{"compound": "orthorhombic Pd5Pt2Cu", "space_group": "Immm", "method": "r²SCAN", "number of 4d electrons per palladium atom in filled states": 9.3, "occupied Pd 4d band center relative to the Fermi level [eV]": -2.68, "number of 5d electrons per platinum atom in filled states": 8.9, "occupied Pt 5d band center relative to the Fermi level [eV]": -3.19, "number of 3d electrons per copper atom in filled states": 9.8, "occupied Cu 3d band center relative to the Fermi level [eV]": -1.74}
{"compound": "monoclinic RbCrUO6(OH)·H2O", "space_group": "P2_1/c", "method": "r²SCAN", "number of 4p electrons per rubidium atom in filled states": 6.0, "mean energy of the filled rubidium 4p states measured from the valence band edge [eV]": -7.92, "number of 3d electrons per chromium atom in filled states": 3.9, "mean energy of the filled chromium 3d states measured from the valence band edge [eV]": -3.69, "number of 6d electrons per uranium atom in filled states": 1.7, "mean energy of the filled uranium 6d states measured from the valence band edge [eV]": -3.06}
{"compound": "carlfriesite (CaTe3O8)", "method": "r²SCAN", "number of 5s electrons per tellurium atom in filled states": 1.2, "mean energy of the filled tellurium 5s states measured from the valence band edge [eV]": -8.77, "number of 5p electrons per tellurium atom in filled states": 1.6, "mean energy of the filled tellurium 5p states measured from the valence band edge [eV]": -4.89, "number of 2p electrons per oxygen atom in filled states": 5.0, "mean energy of the filled oxygen 2p states measured from the valence band edge [eV]": -2.82}
{"compound": "tetragonal Ca2Cu3AgSb4", "space_group": "P-4m2", "method": "r²SCAN", "number of 5p electrons per antimony atom in filled states": 4.1, "occupied Sb 5p band center relative to the Fermi level [eV]": -3.30}
{"compound": "tetragonal MgGeP2", "space_group": "P-4m2", "method": "r²SCAN", "number of 4s electrons per germanium atom in filled states": 1.3, "mean energy of the filled germanium 4s states measured from the valence band edge [eV]": -9.80, "number of 4p electrons per germanium atom in filled states": 2.4, "number of 3p electrons per phosphorus atom in filled states": 4.1, "mean energy of the filled phosphorus 3p states measured from the valence band edge [eV]": -2.54}
{"compound": "triclinic BaGa2SiSe6", "space_group": "P1", "method": "r2SCAN+rVV10", "number of 4p electrons per selenium atom in filled states": 4.6, "mean energy of the filled selenium 4p states measured from the valence band edge [eV]": -2.09}
{"compound": "trigonal CsTl3Br8", "space_group": "P-3m1", "method": "r2SCAN+rVV10", "number of 5p electrons per cesium atom in filled states": 6.0, "mean energy of the filled cesium 5p states measured from the valence band edge [eV]": -6.41, "number of 6s electrons per thallium atom in filled states": 1.4, "mean energy of the filled thallium 6s states measured from the valence band edge [eV]": -4.50, "number of 6p electrons per thallium atom in filled states": 1.2, "number of 4p electrons per bromine atom in filled states": 5.4}
{"compound": "tetragonal Bi2CoFeO6", "space_group": "P4mm", "method": "r2SCAN+U", "number of 3d electrons per iron atom in filled states": 5.7, "mean energy of the filled iron 3d states measured from the valence band edge [eV]": -5.34, "number of 2p electrons per oxygen atom in filled states": 5.1, "mean energy of the filled oxygen 2p states measured from the valence band edge [eV]": -2.90}
{"compound": "tetragonal Cs2ReBrCl5", "space_group": "I4mm", "method": "r2SCAN+rVV10", "number of 5p electrons per cesium atom in filled states": 6.0, "mean energy of the filled cesium 5p states measured from the valence band edge [eV]": -6.96, "number of 5d electrons per rhenium atom in filled states": 5.0, "mean energy of the filled rhenium 5d states measured from the valence band edge [eV]": -2.92, "number of 4p electrons per bromine atom in filled states": 5.4, "mean energy of the filled bromine 4p states measured from the valence band edge [eV]": -2.06}
{"compound": "Remeika phase Pr3Rh4Sn13", "method": "r²SCAN", "number of 5p electrons per tin atom in filled states": 2.5, "occupied Sn 5p band center relative to the Fermi level [eV]": -3.19}
{"compound": "monoclinic PdInBi3", "space_group": "C2/m", "method": "r2SCAN+rVV10", "number of 4d electrons per palladium atom in filled states": 9.3, "occupied Pd 4d band center relative to the Fermi level [eV]": -3.53, "number of 5s electrons per indium atom in filled states": 1.3, "occupied In 5s band center relative to the Fermi level [eV]": -5.40, "number of 5p electrons per indium atom in filled states": 1.8, "number of 6s electrons per bismuth atom in filled states": 1.9}
{"compound": "orthorhombic TiNb14Mo", "space_group": "Cmmm", "method": "r²SCAN", "number of 3d electrons per titanium atom in filled states": 2.7, "occupied Ti 3d band center relative to the Fermi level [eV]": -1.32, "number of 4d electrons per niobium atom in filled states": 4.2, "occupied Nb 4d band center relative to the Fermi level [eV]": -1.68, "number of 4d electrons per molybdenum atom in filled states": 5.3, "occupied Mo 4d band center relative to the Fermi level [eV]": -1.89}
{"compound": "triclinic C10H22Cl2CuN2O8S2", "space_group": "P-1", "method": "r2SCAN+rVV10", "number of 2p electrons per carbon atom in filled states": 2.9, "mean energy of the filled carbon 2p states measured from the valence band edge [eV]": -5.96, "number of 2p electrons per oxygen atom in filled states": 4.7, "mean energy of the filled oxygen 2p states measured from the valence band edge [eV]": -4.49, "number of 3p electrons per sulfur atom in filled states": 3.9, "mean energy of the filled sulfur 3p states measured from the valence band edge [eV]": -4.08}
{"compound": "orthorhombic Y4CoSn8", "space_group": "Pmm2", "method": "r²SCAN", "number of 5p electrons per tin atom in filled states": 2.7, "occupied Sn 5p band center relative to the Fermi level [eV]": -2.72}
{"compound": "hexagonal Zr2AsN", "space_group": "P6_3/mmc", "method": "r²SCAN", "number of 2p electrons per nitrogen atom in filled states": 4.1, "occupied N 2p band center relative to the Fermi level [eV]": -5.11}
{"compound": "triclinic Fe2PaTiO6", "space_group": "P1", "method": "r2SCAN+U", "number of 3d electrons per titanium atom in filled states": 2.1, "mean energy of the filled titanium 3d states measured from the valence band edge [eV]": -3.14, "number of 2p electrons per oxygen atom in filled states": 4.9, "mean energy of the filled oxygen 2p states measured from the valence band edge [eV]": -4.80}
{"compound": "orthorhombic Sn2GeTe3", "space_group": "Immm", "method": "r2SCAN+rVV10", "number of 5s electrons per tin atom in filled states": 1.9, "occupied Sn 5s band center relative to the Fermi level [eV]": -6.66, "number of 5p electrons per tin atom in filled states": 2.0, "number of 4s electrons per germanium atom in filled states": 1.9, "occupied Ge 4s band center relative to the Fermi level [eV]": -7.90, "number of 4p electrons per germanium atom in filled states": 2.1}
{"compound": "HoCo4B", "space_group": "P6/mmm", "method": "r²SCAN", "number of 5d electrons per holmium atom in filled states": 2.3, "occupied Ho 5d band center relative to the Fermi level [eV]": -2.90, "number of 3d electrons per cobalt atom in filled states": 7.8, "occupied Co 3d band center relative to the Fermi level [eV]": -2.49, "number of 2p electrons per boron atom in filled states": 2.7, "occupied B 2p band center relative to the Fermi level [eV]": -4.25}
{"compound": "UNi4Al", "space_group": "F-43m", "method": "r²SCAN", "number of 3p electrons per aluminum atom in filled states": 2.1, "occupied Al 3p band center relative to the Fermi level [eV]": -3.47}
{"compound": "triclinic K2Zr7Cl18", "space_group": "P-1", "method": "r2SCAN+rVV10", "number of 3p electrons per potassium atom in filled states": 6.0, "mean energy of the filled potassium 3p states measured from the valence band edge [eV]": -14.69, "number of 4d electrons per zirconium atom in filled states": 2.8, "number of 3p electrons per chlorine atom in filled states": 5.4, "mean energy of the filled chlorine 3p states measured from the valence band edge [eV]": -4.67}
{"compound": "chalcopyrite In0.5Ga0.5As", "method": "r2SCAN+rVV10", "number of 5s electrons per indium atom in filled states": 1.0, "mean energy of the filled indium 5s states measured from the valence band edge [eV]": -5.86, "number of 5p electrons per indium atom in filled states": 1.7, "number of 4s electrons per gallium atom in filled states": 1.1, "mean energy of the filled gallium 4s states measured from the valence band edge [eV]": -7.04, "number of 4p electrons per gallium atom in filled states": 1.8}
{"compound": "monoclinic Cs4Hf3Se14", "space_group": "C2/c", "method": "r2SCAN+rVV10", "number of 5p electrons per cesium atom in filled states": 6.0, "mean energy of the filled cesium 5p states measured from the valence band edge [eV]": -7.95, "number of 5d electrons per hafnium atom in filled states": 2.8, "number of 4p electrons per selenium atom in filled states": 4.5, "mean energy of the filled selenium 4p states measured from the valence band edge [eV]": -2.26}
{"compound": "orthorhombic La2NCl2F", "space_group": "Ibam", "method": "r²SCAN", "number of 5d electrons per lanthanum atom in filled states": 1.4, "mean energy of the filled lanthanum 5d states measured from the valence band edge [eV]": -2.58, "number of 4f electrons per lanthanum atom in filled states": 0.2, "mean energy of the filled lanthanum 4f states measured from the valence band edge [eV]": -1.30, "number of 2p electrons per nitrogen atom in filled states": 3.8, "mean energy of the filled nitrogen 2p states measured from the valence band edge [eV]": -0.63}
{"compound": "tetragonal Bi3InTe4", "space_group": "I4/mmm", "method": "r2SCAN+rVV10", "number of 6s electrons per bismuth atom in filled states": 1.9, "occupied Bi 6s band center relative to the Fermi level [eV]": -11.28, "number of 6p electrons per bismuth atom in filled states": 2.8, "occupied Bi 6p band center relative to the Fermi level [eV]": -3.36, "number of 5s electrons per indium atom in filled states": 1.7, "occupied In 5s band center relative to the Fermi level [eV]": -4.35}